First-principles data

At the DFT (r2SCAN) level, cubic Ba3MgO4 in Pm-3m, cubic (remark: doubtful: the cell and its end members may not have kept one structure) shows an energy of mixing from MgO and BaO in the Fm-3m structure of 406.0 meV/atom.